crystal  space group  functional  result
Sr2Mg2GeSi  P-6m2  DFT-r2SCAN  mean net atomic charge of Sr from Bader analysis 1.35 e; mean net atomic charge of Mg from Bader analysis 1.38 e; mean net atomic charge of Ge from Bader analysis -2.72 e; mean net atomic charge of Si from Bader analysis -2.75 e
MoFePt₂  I4/mmm  DFT-r2SCAN  net magnetization 0.40 T; spin polarisation P(E_F) -30 %
Ag₅Au₃S₄  P1  DFT-r2SCAN  effective mass of holes at 12° to the ac-plane normal 0.43 m_e; m_h* (17° from a*) 0.76 m_e; m_h* (20° from c) 3.7 m_e
PdAgAl₂  P4/mmm  DFT-r2SCAN  optical dielectric constant (real part, 633 nm) -2.2; ε_2 at 633 nm 20